Computed values

H/Si(111) (1 ML, one H on each top Si), surface Si atom (bonded to H and 3 Si, and to B of the adsorbate; level with the adsorbate-free surface's top heavy atom) beside intact adsorbed BH3, coverage 0.87 per nm²; r2SCAN ΔSCF on r2SCAN+rVV10 geometries (remark: its lab check passed, but had no case like this); core-level Si 2p3/2 binding energy (from the vacuum level of the adsorbate-free surface, calibrated to one measured line): 104.91 eV; core-level Si 2p3/2 binding-energy shift (relative to the substrate's own line): 0.91 eV; initial-state part of the Si 2p3/2 shift (relative to the substrate's own line): 0.72 eV; final-state (screening) part of the Si 2p3/2 shift (relative to the substrate's own line): 0.19 eV
hydroxylated α-Al2O3(0001) (15.3 bridging OH/nm²), Si atom (in a molecule with no bond to the surface; bonded to N and 3 C; one of 2 alike) of intact adsorbed SiMe3(NHSiMe3), coverage 0.73 per nm²; PBEsol ΔSCF on r2SCAN+rVV10 geometries (remark: its lab check passed, but had no case like this); core-level Si 2p3/2 binding energy (from the vacuum level of the adsorbate-free surface, calibrated to one measured line): 104.89 eV
bare CoSi2(111) slab whose topmost trilayer is Si–Co–Si, surface Si atom (bonded to 3 Co and 2 Si, and to Cl and W of the adsorbate; 0.1 Å above the adsorbate-free surface's top heavy atom) beside reacted WOCl4 (split into Cl2OW (on Co and Si), Cl (on Si) and Cl (on Co and Si)), coverage 0.91 per nm²; RPBE ΔSCF on r2SCAN+rVV10 geometries (remark: its lab check passed, but had no case like this; other products may be lower); core-level Si 2p3/2 binding energy (from the Fermi level, calibrated to one measured line): 99.67 eV; core-level Si 2p3/2 binding-energy shift (relative to the substrate's own line): 0.17 eV
pristine β-Si3N4(0001), surface Si atom (bonded to 3 N, and to C of the adsorbate; 0.2 Å below the adsorbate-free surface's top heavy atom) beside intact adsorbed dicobalt hexacarbonyl tert-butylacetylene, coverage 0.67 per nm²; PBEsol ΔSCF on r2SCAN+rVV10 geometries (remark: its lab check passed, but had no case like this; the surface is metastable, as it has a lower form; partly dissociated, with a bond stretched by over 18%; at best metastable, as a reacted form is lower; a bond of the surface opens); core-level Si 2p3/2 binding energy (from the vacuum level of the adsorbate-free surface, calibrated to one measured line): 106.47 eV; core-level Si 2p3/2 binding-energy shift (relative to the substrate's own line): -0.26 eV
bare Si0.5Ge0.5(100), with buckled dimers (p(2×2)), surface Si atom (bonded to Si and 2 Ge, and to F of the adsorbate; 0.4 Å below the adsorbate-free surface's top heavy atom) beside reacted SF6 (split into F3S (on Ge), F (on Ge) and 2 × F (on Si)), coverage 0.82 per nm²; HSE06 ΔSCF on r2SCAN+rVV10 geometries (remark: its lab check passed, but had no case like this; one random arrangement of the alloy; other products may be lower); core-level Si 2p3/2 binding energy (from the vacuum level of the adsorbate-free surface, calibrated to one measured line): 105.43 eV; core-level Si 2p3/2 binding-energy shift (relative to the substrate's own line): 1.20 eV
clean 4H-SiC(11-20) surface, surface Si atom (bonded to 3 C, and to O of the adsorbate; 0.1 Å below the adsorbate-free surface's top heavy atom; one of 3 alike) beside adsorbed atomic O, coverage 0.93 per nm²; r2SCAN ΔSCF on r2SCAN+rVV10 geometries (remark: a bond of the surface opens); core-level Si 2p3/2 binding energy (from the vacuum level of the adsorbate-free surface, calibrated to one measured line): 106.08 eV; core-level Si 2p3/2 binding-energy shift (relative to the substrate's own line): 0.55 eV; initial-state part of the Si 2p3/2 shift (relative to the substrate's own line): 0.52 eV; final-state (screening) part of the Si 2p3/2 shift (relative to the substrate's own line): 0.03 eV
Ge(100)-(2×1) slab with one OH at the same end of every dimer in a row and one H at the opposite end, Si atom (in ClH2Si; bonded to 2 H and Cl, and to O of the surface) of the adsorbed product of the step O-H* + SiH2Cl2 → O-SiH2Cl* + HCl, coverage 0.78 per nm²; PBEsol ΔSCF on r2SCAN+rVV10 geometries (remark: its lab check passed, but had no case like this; the product may have lower forms); core-level Si 2p3/2 binding energy (from the vacuum level of the adsorbate-free surface, calibrated to one measured line): 106.51 eV
Ir(111) (clean surface), Si atom (bonded to 2 H and 2 N) of intact adsorbed SiH2(NEt2)2, coverage 0.63 per nm²; r2SCAN ΔSCF on r2SCAN+rVV10 geometries (remark: its lab check passed, but had no case like this; at best metastable, as a reacted form is lower; a charge-transfer final state, so the main line may lie higher); core-level Si 2p3/2 binding energy (from the Fermi level, calibrated to one measured line): 100.78 eV